First-principles data

r²SCAN on HSE06 geometries run on monoclinic ZrO2 (P21/c), magnesium–hydrogen defect pair (Mg_Zr–H_i), charge 0, spin 1/2, about C1 symmetry, nucleus: Zr with 7 O at 2.08 to 2.19 Å, 2.08 Å from the atom with the most spin (remark: this charge is never the stable one; the isotropic part lacks core polarization; in a test radical the isotropic part was over 25% off the all-electron value) finished: Zr-91 spin-dipolar hyperfine constant A_dip (A∥ = A_iso + 2A_dip) = -0.59 MHz
r²SCAN on HSE06 geometries run on HfZrO4 (Pc), N on O's site next to Y on Zr's site, polar orthorhombic phase, Hf and Zr in alternate (001) planes, charge +1, spin 1/2, on the O site with 2 Hf and 1 Zr at a mean 2.11 Å, about C1 symmetry, nucleus: Zr with 7 O at 1.99 to 2.26 Å, 2.99 Å from the atom with the most spin (remark: the isotropic part lacks core polarization; in a test radical the isotropic part was over 25% off the all-electron value) finished: Zr-91 spin-dipolar hyperfine constant A_dip (A∥ = A_iso + 2A_dip) = -1.36 MHz